HSE06 on r2SCAN+rVV10 geometries predicts that an m-Hf₀.₅Zr₀.₅O₂ (001) slab in vacuum (P21/c, 6 cation layers) (clean slab, Hf planes alternating with Zr planes, in-plane lattice optimized, areas referred to the as-cut slab) (remark: not checked against measurements) has an energy of the crystal that it was cut from relative to the bulk monoclinic (P21/c) phase of 0.1 meV per cation. one-shot HSE06 on r2SCAN+rVV10 orbitals and geometries gives a slab model of the orthorhombic Pbcn ZrO₂ (001) surface (free-standing, 6 cation layers) (indexed in a 5.0 × 5.6 × 5.2 Å basis, double-sided H₂O adsorption, 2 per side per 28 Å² cell) (remark: not checked against measurements) an energy of the crystal that it was cut from relative to the bulk monoclinic (P21/c) phase of 108.6 meV per cation. r2SCAN+rVV10 gives an unsupported (110) nanosheet comprising 6 cationic layers of t-HfO₂ (P42/nmc) (hkl for a 3.6 × 3.6 × 5.2 Å cell, adsorbate-free, in-plane cell optimized, symmetry enforced, areas quoted as cleaved) (remark: not checked against measurements) an energy of the crystal that it was cut from relative to the bulk monoclinic (P21/c) phase of 127.8 meV per cation.